Simulation summary

crystal & symmetry & theory & highest Γ-point phonon frequency of the simulation cell [cm^-1] \\
\hline
SrCd$_5$O$_6$ & C2/m & hybrid DFT (HSE06) & 474.4 \\